Simulation summary

Task: estimate the BEEF-vdW result for AgAuSn8 [C222].
Answer: calculated bandgap energy 0.0 eV